crystal	space group	system	functional	remark	result
defect chalcopyrite Ga₂ZnTe₄	-	Te_Ga defect, site 2c at 0 0.5 0.25	r2SCAN+rVV10 with HSE06 band edges	-	transition level above valence band (+1/0) 0.58 eV; transition level below conduction band (+1/0) 1.22 eV; transition level above valence band (0/-1) 1.03 eV; transition level below conduction band (0/-1) 0.77 eV; transition level above valence band (-1/-2) 1.55 eV; transition level below conduction band (-1/-2) 0.25 eV
calcium germanide (Ca₂Ge)	Fm-3m, No. 225	N_Ge defect	DD-RSH-CAM	-	transition level above valence band (+1/0) 1.08 eV; transition level below conduction band (+1/0) 0.02 eV
BaNO₃Cl	Pnma, No. 62	v_O defect, site 8d at 0.07 0.55 0.35	r2SCAN with HSE06 band edges	further charges may be stable	transition level above valence band (+2/+1) 0.44 eV; transition level below conduction band (+2/+1) 4.46 eV; transition level above valence band (+1/0) 1.30 eV; transition level below conduction band (+1/0) 3.59 eV
PrOBr	P4/nmm	interstitial H	r2SCAN+rVV10 with HSE06 band edges	4f levels left out	transition level above valence band (+1/-1) 3.66 eV; transition level below conduction band (+1/-1) 1.87 eV